Computed values

Compound  Case  Functional  Remark  Result
SiI₂N(CH₃)₂ adsorbed on the (131) surface of C54-phase TiSi₂ with mixed Si/Ti termination (lattice parameters a < b < c)  -  rev-vdW-DF2  an adsorbate has partly split; some starts fell apart, so it may be short-lived  minimum bond length from adsorbed-species nitrogen to surface titanium 2.21 Å; minimum bond length from adsorbed-species silicon to surface titanium 2.56 Å; minimum bond length from adsorbed-species iodine to surface titanium 2.79 Å; length of the C–N bond in the adsorbed state 1.49 Å; length of the N–Si bond in the adsorbed state 1.88 Å; r_max(Si–I), adsorbate-internal bonds 2.97 Å
ZrCp(NMe2)3 adsorbed on bare TiN(111), ending in Ti  undissociated, 0.68 molecules/nm²  r2SCAN+rVV10  the slab's magnetism is unchecked; the slab's magnetism is probably much exaggerated; at best metastable, as a reacted form is lower in r2SCAN+rVV10  min. d(N–Ti), adsorbate N to surface Ti 2.19 Å; min. d(H–Ti), adsorbate H to surface Ti 2.14 Å; largest-magnitude change in Zr-N bond length on adsorption (signed) 0.246 Å; largest-magnitude change in Zr-C bond length on adsorption (signed) 0.101 Å; largest-magnitude change in C-H bond length on adsorption (signed) 0.027 Å
pyridine adsorbed on bare anatase TiO2(001)  undissociated, 0.78 molecules/nm²  r2SCAN+rVV10  the real surface's reconstruction is left out; the surface is metastable, as it has a lower form; a bond of the surface opens  min. d(N–Ti), adsorbate N to surface Ti 2.15 Å